formula; space group; case; theory; remark; result
m-hafnium oxide; -; (In_Hf + Ta_Hf) complex, charge +1, spin 1/2, about C1 symmetry; HSE06; -; "net spin on all the Hf atoms -0.03 electrons; net spin on all the In atoms 0.00 electrons; net spin on all the O atoms 1.03 electrons; net spin on all the Ta atoms 0.00 electrons"
amorphous ternary oxide containing gallium and zinc in a mole ratio of 5 to 1; -; "Ga atom (with a share of the trapped electrons; neighbours O at 1.84, 1.91 and 2.00 Å; nearest metal Ga at 2.52 Å; 1.21 Å from the defect) at an O vacancy (charge 0; the missing O was bonded to 2 Ga and 1 Zn; nearest metals Ga at 1.2 Å, Ga at 1.6 Å, Zn at 2.5 Å, Ga at 3.1 Å and Ga at 3.3 Å)"; r2SCAN; a learned potential made the glass; gain of s electrons in the atom's sphere (relative to the same atom without the defect) 0.12
surface reaction Si₃H₈* → SiH₃SiH₂* + SiH₃* on the (011) face of MnP-type RhSi (lattice axes ordered b < a < c) with Si termination and 12.6 preadsorbed Si per nm²; -; 1.58 nm² cell; rev-vdW-DF2; "this method missed its lab check on clean surfaces' barriers; the search may have missed a lower arrangement of the layer"; "activation barrier from the adsorbed reactant 0.74 eV; reverse activation barrier from the separately adsorbed products 1.73 eV; energy of the transition state relative to the gas-phase reactant 0.15 eV"
aluminum arsenide; F4̄3m; interstitial Cu at the core of the 30° Shockley partial dislocation with Al core atoms, Burgers vector 1/6⟨112⟩, line along ⟨110⟩, glide plane (111), core structure: glide set, with its core atoms paired along the line, one defect per 16.1 Å of line; HSE06 on r2SCAN geometries; "the same calculation in r2SCAN missed its lab check in Si; includes the potential of a charged line, which depends on the cell"; "binding energy to the dislocation (positive if they attract, Fermi level 0.86 eV above the valence band) 0.44 eV; binding energy to the dislocation (positive if they attract, Fermi level 1.83 eV above the valence band) 0.44 eV"
clean TiN(100); -; "Cl atom (bonded to Ge, and to Ti of the surface; one of 4 alike) of intact adsorbed GeCl4, coverage 0.86 per nm²"; r2SCAN ΔSCF on r2SCAN+rVV10 geometries; "not checked against measurements; partly dissociated, with a bond stretched by over 18%"; "core-level Cl 2p3/2 binding-energy shift (relative to Cl bonded to Ge in gaseous GeCl4, after adding the adsorbate-free surface's work function) -4.93 eV; initial-state part of the Cl 2p3/2 shift (relative to Cl bonded to Ge in gaseous GeCl4, after adding the adsorbate-free surface's work function) -2.62 eV; final-state (screening) part of the Cl 2p3/2 shift (relative to Cl bonded to Ge in gaseous GeCl4, after adding the adsorbate-free surface's work function) -2.31 eV"
amorphous ternary oxide containing indium and zinc in a mole ratio of 2 to 1; -; In atom (bonded to 5 O at 2.09 to 2.18 Å), defect-free, quenched sample 5; LAK on r2SCAN geometries; "such values missed their lab check, which had only other elements; a learned potential made the glass"; quadrupole coupling C_Q of ¹¹⁵In 154 MHz
a Si dangling bond (backed by two Si and one O) near the interface of HfO2 on Si(001); -; 0.4 Å into the Si from interface 1, the upper (001) face of Si against HfO2, total charge 0, reaction: Si-H → H in one of that atom's back bonds; HISS; "one path at one site in one model; the same calculation in HSE06 missed its lab check"; "forward barrier 2.15 eV; reverse barrier 0.12 eV; reaction energy (final less initial state) 2.03 eV"
low quartz (silica); -; (As_Si + Zr_Si) complex, charge 0, spin 1/2, about C1 symmetry, nucleus: O with 1 Si at 1.63 Å and 1 As at 1.75 Å, 1.75 Å from the atom with the most spin; r2SCAN on HSE06 geometries; "this charge is never the stable one; in a test radical the isotropic part was over 25% off the all-electron value"; "isotropic ¹⁷O hyperfine coupling a -42.3 MHz; axial ¹⁷O hyperfine coupling b (A∥ = a + 2b) -9.90 MHz"
the reaction Al(CH3)2* → Al(CH3)* + CH3* on Al/Co-terminated CoAl(110) precovered with 14.3 Al per nm²; -; 0.91 nm² cell; rev-vdW-DF2; "this method missed its lab check on clean surfaces' barriers; an adsorbed state may be short-lived; no saddle, as the path falls straight to the products; the top lies below the separated reactants or products"; energy of the proposed path's top above the adsorbed reactant -0.03 eV
pristine Si₀.₅Ge₀.₅(100) in the p(2×2) asymmetric-dimer configuration; -; one impact of a neutral 50 eV Ar atom, incident along the normal, aimed at a point 0.1 Å from the highest Si atom, on a line that passes 0.10 Å from Si 0.9 Å below the top and 1.97 Å from Ge 3.1 Å below the top, slab at 0 K; r2SCAN molecular dynamics; "the slab is thin for this impact; one trajectory, not a mean"; greatest depth of the Ar (below the host's highest atom, negative above it) 0.35 Å
a-In–Ga–Zn–O with cation ratio In:Ga:Zn = 1:4:1; -; "O atom (bonded to 1 In, 1 Ga and 2 Zn; 3.80 Å from the defect) at an O vacancy (charge 0; the missing O was bonded to 3 Ga; nearest metals Ga at 2.2 Å, Ga at 2.3 Å, Ga at 2.3 Å, Zn at 2.8 Å and Ga at 3.1 Å)"; HSE06 on r2SCAN geometries; "such values missed their lab check; a learned potential made the glass; includes a lasting rearrangement of the glass"; quadrupole coupling C_Q of ¹⁷O -3.29 MHz
one Cl atom replacing one O atom in amorphous Ga-Zn oxide (Ga:Zn atomic ratio 2:1); -; at an O site originally bonded to Ga at 1.94 Å, Zn at 1.97 Å, Zn at 1.98 Å, Ga at 2.13 Å; r2SCAN; "a learned potential made the glass; not checked against measurements; one site in one model"; transition level below conduction band (+1/-1) -0.47 eV